Calculated properties

gas-phase reaction of Sb(N(CH3)2)3 with atomic oxygen to form Sb(CH3NCH2)(N(CH3)2)2 and OH by PW6B95-D3(BJ)//ωB97X-D3(BJ) -> enthalpy of reaction at 298 K -57.4 kJ mol⁻¹